Formula; Method; Shortest distance to an Ir atom at the transition state of the lowest-barrier hop [angstrom]; Height above the topmost atom of the clean surface at the saddle point of the lowest-barrier hop [angstrom]; Bader charge at the saddle point of the lowest-barrier hop [e]; Absolute value of the Hirshfeld-projected spin moment on the adatom, easiest-hop TS [μ_B]
isolated Ag adatom on Ir(100); r²SCAN+rVV10; 2.64; 2.24; 0.24; 0.00